Task: estimate the MACE-MPA-0+D3(BJ) (machine-learned potential) result for Al8P3As5 (P2).
Answer: enthalpy of formation -0.5 eV per atom

Task: estimate the DFT (PBEsol) result for CdO (P4/nmm) (on the lattice of SnO).
Answer: N(E) within ~0.2 eV of E$_F$ 0.609 states/eV per atom

Task: estimate the DFT (PBEsol) result for Ag2HgSnSe4 (I-42m).
Answer: frequency of the lowest Γ-point optical mode (negative values denote imaginary frequencies) 20.58 1/cm

Q: What does Tersoff (force field) give for zinc blende ZnO (+1% (111) biaxial strain)?
A: The strain energy is 1.620 meV atom⁻¹ and the average of the two in-plane principal stresses (tension taken as positive) is 2.204 GPa.